Computed values

* orthorhombic Mo3ReSe8 (Pmm2): DFT (PBEsol) density of electronic states g(E) within roughly 0.4 eV on either side of the Fermi level 0.251 states/eV per atom
* Nb2Re2S5Se3 (P3m1): DFT-LDA density of electronic states g(E) within roughly 0.4 eV on either side of the Fermi level 0.661 states/eV per atom
* monoclinic TaRuO4 (P21/c), +2.4% uniaxial strain along [001]: DFT (PBEsol) (remark: doubtful) density of electronic states g(E) within roughly 0.4 eV on either side of the Fermi level 0.540 states/eV per atom, spin polarization around the Fermi energy -26.17 %
* NbMoPt4Si6 (Pm), -1% uniaxial strain along [010]: DFT (PBEsol) density of electronic states g(E) within roughly 0.4 eV on either side of the Fermi level 0.225 states/eV per atom, strain energy 0.903 meV atom⁻¹, uniaxial stress σ (positive in tension) -1.962 GPa
* monoclinic Fe3CoNi8 (P2/m): DFT (PBEsol) density of electronic states g(E) within roughly 0.4 eV on either side of the Fermi level 0.800 states/eV per atom, spin polarization around the Fermi energy -50.25 %, largest single-site spin moment (m_max) 2.763 μB
* Ti3AlC2 (P63/mmc), -1.5% uniaxial strain along [0001]: WC density of electronic states g(E) within roughly 0.4 eV on either side of the Fermi level 0.314 states/eV per atom, strain energy 2.570 meV atom⁻¹, uniaxial stress σ (positive in tension) -4.406 GPa
* tetragonal Fe3Co2Cu7 (P-4m2), at 4 GPa: DFT (PBE) density of electronic states g(E) within roughly 0.4 eV on either side of the Fermi level 0.871 states/eV per atom, spin polarization around the Fermi energy -62.12 %, largest single-site spin moment (m_max) 2.610 μB
* CuAl2-type chromium diantimonide, spins alternating (001) planes: DFT-LDA density of electronic states g(E) within roughly 0.4 eV on either side of the Fermi level 1.067 states/eV per atom, largest single-site spin moment (m_max) 0.971 μB; vs experimental value: CrSb2 (marcasite/loellingite type, Pnnm): ordered moment = 1.94 μB (for Cr, 4 K, neutron diffraction)
* hexagonal Sr2Hg2CTe (P-6), at 1.5 GPa: SCAN density of electronic states g(E) within roughly 0.4 eV on either side of the Fermi level 0.244 states/eV per atom
* Ba2Ti2Fe2As4O (I4/mmm), +1.2% biaxial strain in the (001) plane: DFT (PBE) (remark: doubtful) density of electronic states g(E) within roughly 0.4 eV on either side of the Fermi level 0.696 states/eV per atom, strain energy 3.197 meV atom⁻¹, direction-averaged in-plane stress σip (positive for tension) 2.157 GPa
* Sn2Si4C3Ge3 (P3m1), +2.4% biaxial strain in the (0001) plane: rev-vdW-DF2 density of electronic states g(E) within roughly 0.4 eV on either side of the Fermi level 0.171 states/eV per atom
* cubic KCd13 (Fm-3c): DFT (PBEsol) density of electronic states g(E) within roughly 0.4 eV on either side of the Fermi level 0.240 states/eV per atom
* orthorhombic WMo2VS8 (Imm2), +0.75% shear strain between [001] and [010]: r²SCAN+D3(BJ) density of electronic states g(E) within roughly 0.4 eV on either side of the Fermi level 0.216 states/eV per atom, strain energy 0.047 meV atom⁻¹, shear stress component 0.114 GPa
* trigonal HfTiN2 (P3m1), -0.5% uniaxial strain along [1-100]: DFT (PBEsol) density of electronic states g(E) within roughly 0.4 eV on either side of the Fermi level 0.346 states/eV per atom, strain energy 0.380 meV atom⁻¹, uniaxial stress σ (positive in tension) -2.114 GPa
* monoclinic TaNbAl6 (C2): DFT (PBE) density of electronic states g(E) within roughly 0.4 eV on either side of the Fermi level 0.161 states/eV per atom
* TiSn3Se8 (P2/m), +2.25% biaxial strain in the (100) plane: revTPSS density of electronic states g(E) within roughly 0.4 eV on either side of the Fermi level 0.328 states/eV per atom